Computed values

Within r2SCAN+U, InMg2MoO6 (space group P1, #1) is found to have a phonon free energy at 50 K of 69 meV per atom, a phonon free energy at 100 K of 68 meV per atom, a phonon free energy at 200 K of 61 meV per atom, a phonon free energy at 298 K of 46 meV per atom, a phonon free energy at 600 K of -33 meV per atom and a phonon free energy at 1000 K of -194 meV per atom. Bi2O13P4 (space group C2/c, #15) was studied in r²SCAN, where its phonon free energy at 50 K equals 91 meV per atom, its phonon free energy at 100 K equals 89 meV per atom, its phonon free energy at 200 K equals 80 meV per atom, its phonon free energy at 298 K equals 64 meV per atom, its phonon free energy at 600 K equals -16 meV per atom and its phonon free energy at 1000 K equals -173 meV per atom. As2MnO8Zr (space group I-4m2, #119) was studied in r2SCAN+U, where its phonon free energy at 50 K equals 74 meV per atom, its phonon free energy at 100 K equals 73 meV per atom, its phonon free energy at 200 K equals 64 meV per atom, its phonon free energy at 298 K equals 49 meV per atom, its phonon free energy at 600 K equals -34 meV per atom and its phonon free energy at 1000 K equals -197 meV per atom. BaCu2S3SeSn (space group P1, #1) was studied in r2SCAN+rVV10, where its phonon free energy at 50 K equals 30 meV per atom, its phonon free energy at 100 K equals 24 meV per atom, its phonon free energy at 200 K equals 1 meV per atom, its phonon free energy at 298 K equals -32 meV per atom, its phonon free energy at 600 K equals -177 meV per atom and its phonon free energy at 1000 K equals -429 meV per atom. Within r²SCAN, Eu4FNa5O16Si4 (space group I-4, #82) is found to have a phonon free energy at 50 K of 69 meV per atom, a phonon free energy at 100 K of 67 meV per atom, a phonon free energy at 200 K of 56 meV per atom, a phonon free energy at 298 K of 37 meV per atom, a phonon free energy at 600 K of -55 meV per atom and a phonon free energy at 1000 K of -233 meV per atom. Within r²SCAN, V3S (space group I-42m) is found to have a phonon free energy at 50 K of 48 meV per atom, a phonon free energy at 100 K of 47 meV per atom, a phonon free energy at 200 K of 37 meV per atom, a phonon free energy at 298 K of 17 meV per atom, a phonon free energy at 600 K of -82 meV per atom and a phonon free energy at 1000 K of -272 meV per atom. Within r²SCAN, P3Sn (space group R-3m, #166) is found to have a phonon free energy at 50 K of 42 meV per atom, a phonon free energy at 100 K of 39 meV per atom, a phonon free energy at 200 K of 24 meV per atom, a phonon free energy at 298 K of -1 meV per atom, a phonon free energy at 600 K of -118 meV per atom and a phonon free energy at 1000 K of -332 meV per atom. Within r2SCAN+rVV10, BaSe4TiZn (space group P4/nbm, #125) is found to have a phonon free energy at 50 K of 27 meV per atom, a phonon free energy at 100 K of 21 meV per atom, a phonon free energy at 200 K of -3 meV per atom, a phonon free energy at 298 K of -38 meV per atom, a phonon free energy at 600 K of -189 meV per atom and a phonon free energy at 1000 K of -449 meV per atom.